DFT results

Task: estimate the r2SCAN+rVV10 result for a Pca2_1 Hf0.5Zr0.5O2 (111) slab in vacuum (10 cation layers) (polar axis: c, ordering: alternate Hf and Zr planes, cell area: 45 Å², adsorbed per face: 4 H2O/cell, positive-to-negative face transfer: 1 H⁺/cell) (remark: not checked against measurements).
Answer: mean Bader charge of the cations in cation layer 7 from the face the polarization points toward 2.67 e, mean Bader charge of the cations in cation layer 8 from the face the polarization points toward 2.67 e, mean Bader charge of the cations in cation layer 9 from the face the polarization points toward 2.67 e and mean Bader charge of the cations in cation layer 10 from the face the polarization points toward 2.67 e